DFT results

Task: estimate the r2SCAN meta-GGA result for PtSn₆Sb (C2/m).
Answer: occupation n_5d per Pt atom 9.0, band center ε_5d − EF of occupied Pt states -3.94 eV, occupation n_5s per Sn atom 1.6, band center ε_5s − EF of occupied Sn states -7.13 eV, occupation n_5p per Sn atom 2.4 and band center ε_5p − EF of occupied Sn states -3.02 eV

Q: What does r2SCAN meta-GGA give for La2Pt4AgSn3 (P-4m2)?
A: The occupation n_5d per La atom is 2.0, the band center ε_5d − EF of occupied La states is -2.47 eV, the occupation n_4f per La atom is 0.2, the band center ε_4f − EF of occupied La states is -1.84 eV, the occupation n_5d per Pt atom is 9.1 and the band center ε_5d − EF of occupied Pt states is -3.30 eV.

Task: estimate the r2SCAN meta-GGA result for Ta₅Cu (Cmmm).
Answer: occupation n_5d per Ta atom 4.1, band center ε_5d − EF of occupied Ta states -1.94 eV, occupation n_3d per Cu atom 9.6 and band center ε_3d − EF of occupied Cu states -3.43 eV

Q: What does r2SCAN meta-GGA give for Ti₃TaC (C2/m)?
A: The occupation n_3d per Ti atom is 2.8, the band center ε_3d − EF of occupied Ti states is -1.82 eV, the occupation n_5d per Ta atom is 4.1, the band center ε_5d − EF of occupied Ta states is -1.73 eV, the occupation n_2p per C atom is 3.4 and the band center ε_2p − EF of occupied C states is -3.53 eV.